Computed values

Sc4RuGa3 (space group Pmm2)
functional: DFT (r2SCAN)
imaginary part of the interband dielectric function at 3 eV: 13
imaginary part of the interband dielectric function at 5 eV: 8.9